full-Heusler TiMn2Ge(1 1 0) surface (Fm-3m, no. 225), 8.2 Å film | vdW-DF-cx (remark: doubtful) | work function: 4.2 eV
Ag4CuIn(11-20) surface (P3m1, no. 156), 8.8 Å film | DFT (r2SCAN) | work function: 4.1 eV
Mg4HfAg5(1 0 1) surface (P4/mmm, no. 123), 12.5 Å film | r2SCAN+SOC | work function: 3.9 eV
MoRh2(0 0 1) surface (Pnma, no. 62), 12.3 Å film | HISS | work function: 4.3 eV
CuNiO2, (100) thin film, about 7 Å thick (on the ordered crystal's own axes), with Li for the outermost Cu | BEEF-vdW | work function: 5.0 eV
TaRu2Ge, (100) thin film, about 8 Å thick (on the ordered crystal's own axes) | DFT (LDA) | work function: 4.8 eV
SrAuAg(11-20) surface (P-6m2, no. 187), 7.1 Å film | DFT (LDA) (remark: doubtful) | work function: 3.4 eV
Nb3Ge2(1 0 0) surface (P4/mbm, no. 127), 13.6 Å film | HSE03 | work function: 4.2 eV
Ni3Si (Pm-3m), (311) surface, 6.3 Å film | r2SCAN+rVV10 | work function: 4.8 eV
Ti2FePt (P4/mmm), (110) surface, 10.1 Å film | DFT (r2SCAN) | work function: 4.3 eV
TiTaAl, (10-10) thin film, about 8 Å thick, with In for the outermost Al | WC | work function: 4.1 eV
HfB2, (10-11) film, about 15 Å thick | HSE12s | work function: 4.3 eV